| crystal | space group | system | method | remark | result |
|---|---|---|---|---|---|
| Pd3Co3GeSi2 | P-6 | - | PBEsol | - | DOS within ~0.2 eV of EF 0.917 states/eV per atom; spin polarisation near the Fermi level -46.65 %; largest atomic spin magnetic moment 0.562 μB |
| NbWS4 | P-6m2 | - | GFN1-xTB (tight binding) | - | DOS within ~0.2 eV of EF 0.739 states/eV per atom |
| Cu2Sb2Se5 | - | 2D form, in-plane εxx = εyy = -1% | vdW-DF-cx | - | DOS within ~0.2 eV of EF 0.621 states/eV per atom |
| BaAl2 | Fd-3m | - | PBEsol | - | DOS within ~0.2 eV of EF 0.564 states/eV per atom; shear modulus (VRH average) 33.68 GPa; polycrystalline Young's modulus (Hill) 81.47 GPa; c11 90.42 GPa; c12 24.85 GPa; c44 34.29 GPa |
| Fe2CoNi | I-4m2 | - | PBE | - | DOS within ~0.2 eV of EF 0.850 states/eV per atom; average Fermi velocity 2.882 10⁵ m/s; spin polarisation near the Fermi level -43.29 %; largest atomic spin magnetic moment 2.536 μB |
| YZrCl2 | - | 2D form, in-plane εxx = εyy = +2.4% | r2SCAN | - | DOS within ~0.2 eV of EF 0.744 states/eV per atom; energy difference ΔE with respect to the unstrained lattice 10.55 meV/atom; average in-plane stress σ2D (+ tensile, − compressive) 2.458 N/m |
| PtSbSe3 | C2/m | on the lattice of PtSbTe3 | vdW-DF2 | doubtful | DOS within ~0.2 eV of EF 0.330 states/eV per atom |
| Lu3Si2F | P-4m2 | - | r2SCAN | - | DOS within ~0.2 eV of EF 0.801 states/eV per atom |
| W2MoSi6 | C2/m | +1.2% uniaxial strain parallel to [001] | BLYP | doubtful | DOS within ~0.2 eV of EF 0.084 states/eV per atom |
| Sc2Mn2N3Cl3 | P-6m2 | - | PBE | - | DOS within ~0.2 eV of EF 0.188 states/eV per atom; spin polarisation near the Fermi level 69.38 %; largest atomic spin magnetic moment 3.456 μB |
| ZrGa3 | I4/mmm | - | LDA | - | DOS within ~0.2 eV of EF 0.295 states/eV per atom; average Fermi velocity 7.138 10⁵ m/s |
| PtCo2Ni | P4/mmm | constrained to the FeCo2Ni lattice | SCAN | - | DOS within ~0.2 eV of EF 0.708 states/eV per atom; average Fermi velocity 4.243 10⁵ m/s; spin polarisation near the Fermi level -55.85 %; largest atomic spin magnetic moment 2.014 μB |